[RPBE on r2SCAN+rVV10 geometries] (111)-oriented polar orthorhombic Hf0.5Zr0.5O2 (space group Pca2_1) between short-circuited (0001)-oriented ruthenium electrodes, 6 cation planes thick, ordered alloy, hcp Ru strained to fit the film, abrupt single-domain model, polarization counted from cubic fluorite, with Ge in place of all the outermost cations at its top interface, polarized away from the top interface (remark: not checked against measurements): electron barrier shift ΔΦe at the upper interface (nonstoichiometric minus stoichiometric) = 0.60 eV
[RPBE on r2SCAN+rVV10 geometries] (001)-oriented polar orthorhombic Hf0.5Zr0.5O2 (space group Pca2_1) between short-circuited tantalum-terminated TaN(111) electrodes, 8 cation planes thick, ordered alloy, rock-salt TaN strained to fit the film, abrupt single-domain model, polarization counted from cubic fluorite, with 1/2 O added and 1/2 H added for each outermost cation at its top interface, polarized toward the top interface (remark: not checked against measurements; an electrode reconstructed; an electrode reconstructed in the reference capacitor): electron barrier shift ΔΦe at the upper interface (nonstoichiometric minus stoichiometric) = -0.49 eV